Computed values

Formula & Symmetry & Functional & Remark & Formation energy [eV/atom] \\
\hline
Al$_{6}$N$_{4}$AsP & Cm & MACE-MPA-0 (machine-learned potential) & - & -1.00 \\
Zn$_{7}$S$_{4}$Se$_{3}$ & R3m & DFT-PBEsol & - & -0.75 \\
Re2SSeTe2 & P-1 & r²SCAN+D3(BJ) & - & -0.38 \\
HfTiTaPd & P4mm & MACE-MPA-0 (machine-learned potential) & - & -0.34 \\
In$_{2}$Al$_{3}$P$_{3}$As$_{2}$ & Cm & DFT-HSE06 & - & -0.54 \\
Fe$_{4}$CoSi & P4/mmm & DFT-HSE06 & doubtful: it includes the strain energy of another functional's geometry & -0.17 \\
VMo$_{6}$ & R-3m & SevenNet-l3i5 (machine-learned potential) & - & -0.03 \\
MgCd$_{7}$Si$_{4}$ & P-43m & DFT-PBEsol & - & 0.15 \\
ordered KSbS$_{0.5}$Te$_{0.5}$Se & P1, #1 & DFT-PBEsol & - & -0.63 \\
TiPtGa & P6$_{3}$/mmc & PET-MAD-S 1.6 (machine-learned potential) & - & -0.90 \\
V3Mn2Fe & P4/mmm & DFT-PBEsol & - & -0.28 \\
Pt$_{7}$Sn$_{3}$ & C2/m & DFT-r2SCAN & doubtful: it includes the strain energy of another functional's geometry & -0.35 \\
La$_{2}$ScPd$_{4}$Sb$_{3}$ & P-4m2 & vdW-DF-cx & - & -0.94 \\
ZrGe$_{3}$O$_{8}$ & P2 & DFT (LDA) & doubtful: it includes the strain energy of another functional's geometry & -2.45 \\
In$_{4}$BiP$_{3}$ & Imma & BLYP & doubtful: it includes the strain energy of another functional's geometry & -0.09 \\
Hf$_{2}$VC$_{3}$ & I4/mmm & OFR2 & doubtful: it includes the strain energy of another functional's geometry & -0.83 \\